{"compound": "Ti2Nb3Co5", "space_group": "No. 123", "system": "on the lattice of Ti2Nb3Ru5", "method": "DFT-r2SCAN", "density of states within about 0.2 eV of the Fermi energy [states/eV per atom]": 0.611, "degree of spin polarisation around EF [%]": 62.71, "G_VRH [GPa]": 66.59, "modulus of elasticity (Hill average) [GPa]": 170.3, "C11 [GPa]": 217.4, "C12 [GPa]": 74.71}
{"compound": "Fe2Pd3Ni3", "space_group": "No. 47", "system": "-3% biaxial strain in the (001) plane, other dimensions held", "method": "vdW-DF", "theoretical band-gap energy [eV]": 0.0}
{"compound": "Ta6NiAs2", "space_group": "No. 189", "method": "DFT-r2SCAN", "remark": "doubtful: it includes the strain energy of another functional's geometry", "formation energy per atom [eV/atom]": -0.3}
{"compound": "LuPtC2", "space_group": "No. 129", "system": "on the lattice of LuNiC2", "method": "AM05", "density of states within about 0.2 eV of the Fermi energy [states/eV per atom]": 0.202}
{"compound": "MgSbTe2I", "space_group": "C2/m", "method": "DFT-PBEsol", "G_VRH [GPa]": 15.92, "modulus of elasticity (Hill average) [GPa]": 39.84, "Poisson's ratio (Voigt–Reuss–Hill average)": 0.251, "speed of sound (longitudinal, polycrystalline) [km/s]": 2.941, "polycrystalline shear wave velocity [km/s]": 1.695}
{"compound": "Cr3Rh4", "space_group": "No. 139", "method": "LAK", "remark": "doubtful: it includes the strain energy of another functional's geometry", "formation energy per atom [eV/atom]": 0.3}
{"compound": "TiWNiAl5", "space_group": "No. 3", "system": "+3% uniaxial strain along [010]", "method": "EAM (force field)", "remark": "doubtful: it relaxed to a cell whose proportions differ from the given one's by over 8%", "strain energy [meV per atom]": 3.900, "axial stress under uniaxial loading (tensile positive) [GPa]": 2.396}
{"compound": "Zr2CrWN4", "space_group": "No. 12", "method": "SevenNet-l3i5 (machine-learned potential)", "formation energy per atom [eV/atom]": -0.8}